aqueous [Pd(NH$_3$)(H$_2$O)$_3$]²⁺ ion, square planar, singlet
functional: B3LYP-D4/C-PCM with 12 explicit outer waters
d$_{av}$(Pd–N$_{ammine}$): 2.023 Å
average Pd–OH₂ bond length: 2.050 Å
number of solute–H···OH₂ hydrogen bonds to the outer waters: 7
number of hydrogen bonds accepted from outer-sphere water molecules: 2